Within hybrid DFT (HSE06), gallium substituting for silicon (GaSi) in 4H-SiC (4H polytype, hexagonal (h) Si site, charge -1) (remark: from a small supercell, whose images affect the defect strongly) is found to have a Ga–C distance to the 3 nearest C neighbors of 1.98 angstrom, a k$_{stretch}$(Ga–C) for the 3 nearest C atoms of 9.0 eV/Å², an interatomic distance r(Ga–C) to the 4th closest C atom of 2.00 angstrom and a k$_{stretch}$(Ga–C) for the 4th nearest C of 8.2 eV/Å².